Hf₄ZnGeC₂ in P6̄m2, Sc atom occupying a Hf lattice site (ScHf) (site 2 of 2), substituted fraction x = 1/16
functional: r2SCAN+D3(BJ)
average DOS within approximately ±0.4 eV of the Fermi level: 0.395 states/eV per atom

YAuCuIn, (110) slab, t ≈ 10 Å, outermost Au atoms replaced with Ag
functional: r2SCAN meta-GGA
work function: 3.9 eV

WMo₂Si₆ (001) surface in Fmmm, 6.8 Å thick
functional: HSE12+SOC
remark: doubtful: it includes the strain energy of another functional's geometry
surface energy σ: 2.6 J m⁻²

NbFeNiGa in I4̄m2
functional: r2SCAN meta-GGA
lattice parameter along the a axis: 3.880 Å
lattice parameter c: 6.856 Å
density ρ: 8.920 g cm⁻³
mean nearest-neighbour distance: 2.589 Å
minimum atomic pair distance r_min: 2.589 Å

Be₂HgZnS₄ in Cm, neutral Be-on-Zn antisite (BeZn), 32-site supercell
functional: HSE06 hybrid DFT
mean outward displacement of first-shell atoms from the defect site: -0.172 Å
maximum host-atom displacement: 0.184 Å

ordered Zr₀.₅Ti₀.₅As in R3m
functional: GGA-PBEsol
remark: without LO-TO splitting
maximum zone-center phonon frequency (no LO-TO splitting): 301 1/cm

Na₃Bi (101̄0) surface in P3̄c1, 13.5 Å thick
functional: PET-OMat-S (machine-learned potential)
surface energy σ: 0.3 J m⁻²

Ga5NAs4 in Imm2, neutral As vacancy (site 1 of 2), 30-atom cell
functional: HSE06 hybrid DFT
average DOS within approximately ±0.4 eV of the Fermi level: 0.126 states/eV per atom

Cs₂TlCl₅ (100) surface in I4mm, 11.6 Å thick
functional: SOGGA
electron affinity χ: 4.6 eV

Mg₂CuAl (0001) surface in P6₃/mmc, 12.6 Å thick
functional: HSEsol
remark: doubtful: it includes the strain energy of another functional's geometry
surface energy σ: 0.9 J m⁻²

Fr₄OCl₂ in I4/mmm
functional: r2SCAN+D4
mean atomic volume: 43 Å³/atom

Ga₄NP₂As in Pm, C atom occupying a N lattice site (CN), substituted fraction x = 1/4
functional: PET-OMAD-S (machine-learned potential)
substitutional energy: 1.8 eV

La₃V₂N₆ in I4/mmm
functional: r2SCAN meta-GGA
calculated E_gap: 0.0 eV

L10 VRh (101) surface, 10.8 Å thick
functional: MS-B86bl
remark: doubtful: the cells may differ in a second way, such as a distortion that only some of them made, so their differences needn't come from the stated change
average DOS within approximately ±0.2 eV of the Fermi level: 0.848 states/eV per atom

orthorhombic PtSi (001) surface, 5.9 Å thick
functional: DFT-LDA
average DOS within approximately ±0.2 eV of the Fermi level: 0.539 states/eV per atom

chalcopyrite AgGaS2 in I-42d, Cd substituting for Ga, 1 in 8
functional: GGA-PBEsol
remark: doubtful: the moment doesn't fit the electron count, so bands are partly filled on this k-mesh
cell spin magnetic moment: 0.678 μB
max. atomic spin moment ms: 0.037 μB